## Li2TaNbO6 in R3, #146, zirconium incorporated on the niobium sublattice, sublattice concentration 1/4
PBEsol results
total spin magnetic moment of the cell: 0.996 Bohr magnetons
largest atomic spin magnetic moment: 0.067 Bohr magnetons

## CuInSe2 in P3m1, under +1% of biaxial strain in the (0001) plane (on the ordered crystal's own axes)
PBEsol results
calculated gap between the highest occupied and lowest unoccupied levels: 0.000 eV

## moganite (silicon dioxide), (001) surface plane, t_film = 10.3 Å
PBEsol results
VBM depth below vacuum: 6.7 eV
experimental value: SiO2 (amorphous): ionisation energy 9.4 eV

## MnP-type nickel monosilicide, (001) surface plane, t_film = 5.5 Å
PBEsol results
E_surf: 2.1 J/m^2

## ZrNiGe2 in Pmn2_1, #31
PBEsol results
density of electronic states g(E) within roughly 0.2 eV on either side of the Fermi level: 0.392 states/eV per atom

## AuScSSe in P3m1, #156
PBE+D3(BJ) results
mean atomic volume: 24 A^3/atom

## Sc3GaN4 in R-3m, #166, germanium incorporated on the gallium sublattice, sublattice concentration 1/4
r2SCAN results
calculated largest gap near EF: 0.844 eV
calculated gap between the highest occupied and lowest unoccupied levels: 0.000 eV

## Ta2Nb3TiC6 in Pm, Cl substituting for C (next to 1 Nb, 4 Ta and 1 Ti), 16.7% Cl
r2SCAN results
lattice parameter a: 5.684 Å
unit-cell parameter b: 3.207 Å
lattice constant c: 7.975 Å
average of the 6 shortest interatomic distances from the doping site: 2.582 Å
relative change in volume per atom: 9.608 %